{"formula": "orthorhombic CuGeO3", "sg": "Pmma", "case": "+1% biaxial strain in the (001) plane", "xc": "PBEsol+SOC", "remark": "not the ground state", "largest local magnetic moment (spin contribution) [μB]": 0.613, "maximum magnitude of the site-projected orbital moment [μB]": 0.059}
{"formula": "InGa3P3Sb", "sg": "R3m", "xc": "r2SCAN", "remark": "without LO-TO splitting", "ω_max(Γ) [cm-1]": 365}
{"formula": "GaAlN2", "sg": "P4/nmm", "case": "at 5 GPa", "xc": "HSE06+BSE", "refractive index at 589 nm including excitonic effects": 2.412}
{"formula": "Ba4N3F", "sg": "#221", "xc": "HISS", "calculated E_gap [eV]": 0.00}